We ran r2SCAN molecular dynamics on one impact of a neutral 4 eV Xe atom on adsorbate-free Pt(111) (incident at 45° from the normal, on a line that passes 0.88 Å from Pt at the top and 1.29 Å from Pt at the top, slab at 0 K) (remark: one trajectory, not a mean) and found that its max. Xe depth relative to the highest host atom (positive below, negative above) is -1.98 Å, its distance of closest approach between the projectile and any Pt atom is 2.29 Å and its maximum E_recoil over all Pt atoms of the slab is 0.80 eV.